Calculated properties

Compound & Case & Method & Remark & Result \\
\hline
a-HfO$_2$ (6.7 OH/nm²) & tetrakis(dimethylamido)hafnium adsorbed on a full inhibitor layer of dichlorodimethylsilane (bound by SiMe2Cl2 + H* → SiC2H6Cl* + HCl; 3.3 per nm²), A = 1.19 nm², P = 10 Pa & transition-state theory on ωB97M-V//r²SCAN+rVV10 & not checked against measurements; one patch of a glass that a learned potential made; with estimated vibrations & log10(equilibrium coverage) of the molecularly adsorbed species at 250 °C, as a fraction of sites and with reactions neglected -7.2 \\
bare W(110) & MoCl5 adsorbed on a full inhibitor layer of 1-octanethiol (bound by OctSH → C8H17S* + ½ H2; 6.1 per nm²), 1.48 nm² cell, gas at 10 Pa & transition-state theory on r²SCAN+rVV10 & not checked against measurements; the adsorbed precursor is ionized, so this holds only at about one per cell; with estimated vibrations & log10(equilibrium coverage) of the molecularly adsorbed species at 400 °C, as a fraction of sites and with reactions neglected -6.9 \\
clean TiN(100) surface & bis(acetylacetonato)dicarbonylruthenium adsorbed on a full inhibitor layer of butanethiol (bound by BuSH → C4H9S* + ½ H2; 5.6 per nm²), less one molecule per cell,, A = 1.78 nm², P = 10 Pa & transition-state theory on rev-vdW-DF2//r²SCAN+rVV10 & not checked against measurements; its electronic state is in doubt; the reference layer relaxed to a lower form; with estimated vibrations & log10(equilibrium coverage) of the molecularly adsorbed species at 250 °C, as a fraction of sites and with reactions neglected -11.0 \\
a-SiO$_2$ (4.1 OH/nm²) & H2 adsorbed on a full inhibitor layer of butanoic acid (bound by nPrCOOH + OH* → C4H7O2* + H2O; 3.4 per nm²), A = 1.45 nm², P = 10 Pa & transition-state theory on r²SCAN+rVV10 & this method missed its lab check on layers' densities and losses; one patch of a glass that a learned potential made; the slab has a lower form & log10(equilibrium coverage) of the molecularly adsorbed species at 250 °C, as a fraction of sites and with reactions neglected -7.5 \\